Simulation summary

When CuAg3 [Pm-3m] (on the lattice of PdAg3) is calculated with GGA-PBEsol, the phonon-limited resistivity at 300 K is 2.8 μΩ cm. We ran r²SCAN on Ag4Mg2Sr [I4/mmm] and found that its phonon-limited resistivity at 300 K is 10.9 μΩ cm. We ran GGA-PBEsol on Al6CuRu [Fm-3m] and found that its phonon-limited resistivity at 300 K is 32.6 μΩ cm. When Mo2TiTaSi4 [Pm] is calculated with r²SCAN, the phonon-limited resistivity at 300 K is 59.8 μΩ cm. When InTi2N [R3m] is calculated with GGA-PBEsol, the phonon-limited resistivity at 300 K is 32.5 μΩ cm. We ran r²SCAN on ordered HfZn0.5Cd0.5 [P4/mmm] and found that its phonon-limited resistivity at 300 K is 27.2 μΩ cm. We ran GGA-PBEsol on MoRh6Sn [P4/mmm] and found that its phonon-limited resistivity at 300 K is 15.8 μΩ cm. When RhZn6Ti [Fm-3m] is calculated with GGA-PBEsol, the phonon-limited resistivity at 300 K is 45.5 μΩ cm. When Al2Ni4TiSc [P4/mmm] (on the lattice of ScTiCu4Al2) is calculated with GGA-PBEsol, the phonon-limited resistivity at 300 K is 33.6 μΩ cm. We ran GGA-PBEsol on W3Ta [P4/mmm] and found that its phonon-limited resistivity at 300 K is 3.9 μΩ cm. We ran GGA-PBEsol on CuPt3 [P4/mmm] (remark: doubtful) and found that its phonon-limited resistivity at 300 K is 10.8 μΩ cm. When Al3AuCa3Ge2 [P-62m] is calculated with GGA-PBEsol (remark: doubtful), the phonon-limited resistivity at 300 K is 40.8 μΩ cm. When GaLiHf2 [Fm-3m] is calculated with r²SCAN, the phonon-limited resistivity at 300 K is 27.6 μΩ cm. When TiWSi [Pmmn] is calculated with r²SCAN, the phonon-limited resistivity at 300 K is 54.8 μΩ cm. We ran GGA-PBEsol on trigonal BaSi2 (-2.25% biaxial strain in the (11-20) plane, other dimensions held) and found that its phonon-limited resistivity at 300 K is 25.1 μΩ cm. When Sc2Pd2Zn [Immm] is calculated with r²SCAN, the phonon-limited resistivity at 300 K is 27.6 μΩ cm. When Zn6ScY [P4/mmm] is calculated with r²SCAN, the phonon-limited resistivity at 300 K is 17.0 μΩ cm. When Al4AgSi [I41/amd] is calculated with GGA-PBEsol, the phonon-limited resistivity at 300 K is 21.9 μΩ cm. We ran GGA-PBEsol on Mg3Rh2PtIn3 [P-62m] and found that its phonon-limited resistivity at 300 K is 17.9 μΩ cm. We ran r²SCAN on Zn2Ni4La [I4/mmm] and found that its phonon-limited resistivity at 300 K is 28.7 μΩ cm. We ran GGA-PBEsol on BaNbNiAs2 [I-4m2] and found that its phonon-limited resistivity at 300 K is 106.7 μΩ cm. When delta′-NbN (-1.6% uniaxial strain along [0001]) is calculated with GGA-PBEsol, the phonon-limited resistivity at 300 K is 13.2 μΩ cm. When unstrained NbN (fcc, Fm-3m) is measured, the resistivity is 78 μΩ cm. When AlRu5 [P-6m2] is calculated with GGA-PBEsol, the phonon-limited resistivity at 300 K is 12.2 μΩ cm. We ran r²SCAN on AlZr2Sc [I4/mmm] and found that its phonon-limited resistivity at 300 K is 42.1 μΩ cm. We ran GGA-PBEsol on Y3GeTe2 [P-3m1] and found that its phonon-limited resistivity at 300 K is 28.0 μΩ cm. When Pt3CaB [P4mm] (on the lattice of LaPt3B) is calculated with GGA-PBEsol, the phonon-limited resistivity at 300 K is 17.9 μΩ cm. We ran r²SCAN on NiHf3 [P4/mmm] (remark: doubtful: differences from other cells or methods may come from unequal k-meshes, smearings or other settings) and found that its phonon-limited resistivity at 300 K is 62.3 μΩ cm. We ran GGA-PBEsol on Pt2YSr [Amm2] (on the lattice of CaYPt2) and found that its phonon-limited resistivity at 300 K is 15.2 μΩ cm. We ran GGA-PBEsol on ZnInZr2 [P4/mmm] and found that its phonon-limited resistivity at 300 K is 32.4 μΩ cm. We ran r²SCAN on AgPd4Y [F-43m] and found that its phonon-limited resistivity at 300 K is 29.4 μΩ cm. When RuIr2 [I4/mmm] is calculated with GGA-PBEsol, the phonon-limited resistivity at 300 K is 6.3 μΩ cm. When Pd2La2Si [Immm] is calculated with r²SCAN, the phonon-limited resistivity at 300 K is 49.7 μΩ cm.